DFT results

Au(001) on Ti-terminated Ti2SC(0001); r2SCAN+rVV10; separation work: 4.30 J/m2; interfacial work of adhesion (bounded above by 2γ of the metal): 2.79 J/m2; contact angle (CA): 0 degrees; film–substrate separation: 2.17 angstrom
Ta3B4 on H-terminated diamond(111); DFT (r2SCAN); interfacial energy γ: 2.07 J/m2
KNbO3/PbSnO3 heterojunction on LaScO3(001); a dielectric-dependent hybrid + spin-orbit coupling; barrier height for holes going from KNbO3 to PbSnO3: -0.368 eV; computed band gap Eg of KNbO3: 2.785 eV; computed band gap Eg of PbSnO3: 3.004 eV
tetragonal Ta5Si3(211)/orthorhombic BaBr2(100) interface; r2SCAN+rVV10 (remark: this method failed a lab check: work of separation); ideal work of separation (W_sep): 0.68 J/m2
Ge in place of Si at the interface of C54-TiSi2(311) on Si(111), 0.43×10¹⁴ per cm²; DFT (r2SCAN) (remark: an idealized interface; this method failed its lab check); dopant-induced shift of the electron Schottky barrier: 0.00 eV
ZrNi2Ga on 6H-SiC(0001); DFT (r2SCAN); interfacial energy γ: 1.43 J/m2
cubic HfB12(110)/tetragonal CdZnTe2(100) [zincblende (110)] interface; r2SCAN+rVV10 (remark: this method failed a lab check: work of separation); ideal work of separation (W_sep): 1.24 J/m2
film of CoSi2 on InP(110); DFT (r2SCAN); interfacial energy γ: 1.53 J/m2
P63/mmc BN(0001) on Cmc21 Ag2GeS3(010); r2SCAN+rVV10; ideal work of separation (W_sep): 0.30 J/m2; minimum atom–atom distance between film and substrate: 3.20 angstrom; potential step due to the interface dipole: -0.33 eV
monolayer PbI2 on VS2; r2SCAN+rVV10 with HSE06 band edges (remark: this method failed a lab check: a barrier's change between two contacts, against spectra); p-type Schottky barrier: 1.281 eV
WTe2 on ZrS2; r2SCAN+rVV10 (remark: unreliable, as it has next to no gap); binding energy per unit area: 15.98 meV/Å^2; interfacial distance: 3.562 angstrom; interface dipole barrier: -0.286 eV
Be3Ir–amorphous SiO2 interface; DFT (r2SCAN) (remark: a learned potential made the glass); effective work function: 3.742 eV; Φm,vac (separated metal slab): 4.030 eV